Calculations on Ti3VN4 [Cmmm] (-1.5% biaxial strain in the (001) plane) with GFN1-xTB (tight binding) yield an E_strain of 3.961 meV/atom and a mean in-plane stress σ∥ (positive = tensile) of -5.700 GPa.
Calculations on Ga2InP2Sb [Imm2, No. 44] (+1% biaxial strain in the (010) plane) with PET-OMAD-S (machine-learned potential) yield an E_strain of 1.684 meV/atom and a mean in-plane stress σ∥ (positive = tensile) of 1.114 GPa.
Calculations on MoSe2Te2Ti [P3m1, No. 156] (+1.6% biaxial strain in the (0001) plane) with rev-vdW-DF2 yield an E_strain of 4.186 meV/atom and a mean in-plane stress σ∥ (positive = tensile) of 1.990 GPa.
With GGA-PBEsol, we obtain for K2NiF4-type strontium orthotitanate (+3% shear strain between [110] and [001]) an E_strain of 2.653 meV/atom and a τ of 2.117 GPa.
Calculations on fergusonite yttrium niobate [C2/c, No. 15] (-1.5% biaxial strain in the (010) plane) with CHGNet 0.3.0 (machine-learned potential) yield an E_strain of 4.766 meV/atom and a mean in-plane stress σ∥ (positive = tensile) of -4.089 GPa.
Calculations on niobium trisulfide-I (-1.6% biaxial strain in the (001) plane) with r2SCAN+D3(BJ) yield an E_strain of 5.835 meV/atom and a mean in-plane stress σ∥ (positive = tensile) of -2.981 GPa.
With GGA-PBEsol, we obtain for Cd2Hg3S5 (cadmium mercury sulfide) [R3m, No. 160] (+1.2% uniaxial strain along [1-100]) an E_strain of 0.473 meV/atom and a uniaxial stress σ (positive in tension) of 0.563 GPa.
With PET-MAD-S 1.6 (machine-learned potential), we obtain for hexagonal lanthanum(III) oxide (+5.4% shear strain between [11-20] and [1-100]) an E_strain of 5.240 meV/atom and a τ of 1.927 GPa.